DFT results

MnPt3Zn4 (I4/mmm); DFT-r2SCAN; calculated band gap 0.00 eV
rhombohedral ZnBa2SbO6 (R-3m, no. 166); DFT-HSE06; calculated band gap 0.93 eV
Rh2PtGe (Cmcm); DFT-r2SCAN; calculated band gap 0.00 eV
C17H17N3O (P21); r2SCAN+rVV10; calculated band gap 3.71 eV
orthorhombic CoTbSi (Pnma, no. 62); DFT-r2SCAN (remark: 4f levels left out); calculated band gap 0.00 eV
tetragonal AuCu3Hf2 (P4mm, no. 99); DFT-r2SCAN; calculated band gap 0.00 eV
tetragonal Y4P3S (I4/mmm, no. 139); DFT-r2SCAN; calculated band gap 0.00 eV
AgRhF6 (P-1); DFT-HSE06; calculated band gap 1.54 eV